Computed values

Compound & Space group & Method & Result & lab value \\
\hline
face-centered cubic Ni (3 3 1) surface & - & DFT-r2SCAN & γ_surf 2.45 J m⁻² & Ni (Fm-3m): mean surface energy 2.28 J/m² (solid-vapor surface) \\
orthorhombic zirconium sulfide (Zr3S4) & Cmmm & derived from the RPA on formation and cohesion (on r2SCAN's orbitals) & RPA heat of formation per unit mass 2.955 kJ/g & - \\